Within ωB97M-V//ωB97X-D3(BJ), the gas-phase dissociative electron attachment e⁻ + GeCl(NMe2)2 → GeCl(NMe2)⁻ + NMe2 (remark: not checked against measurements) is found to have a thermochemical threshold energy at 0 K of 0.31 eV.
Within PBE0-D3(BJ)//ωB97X-D3(BJ), the gas-phase dissociative ionization e⁻ + Zn(OMe)2 → Zn(OMe)⁺ + OCH3 + 2 e⁻ (remark: not checked against measurements) is found to have a thermochemical threshold energy at 0 K of 11.72 eV.
the gas-phase dissociative ionization e⁻ + SeCl(NEtMe) → Se(NEtMe) + Cl⁺ + 2 e⁻ was studied in B2GP-PLYP-D3(BJ)//ωB97X-D3(BJ) (remark: not checked against measurements), where its thermochemical threshold energy at 0 K equals 15.36 eV.
Within ωB97M-V//ωB97X-D3(BJ), the gas-phase dissociative electron attachment e⁻ + Ru(EtCp)Me(CO) → Ru(EtCp)Me⁻ + CO (remark: not checked against measurements; far from the other functionals; a ground state's spin is unsure) is found to have a thermochemical threshold energy at 0 K of 1.39 eV.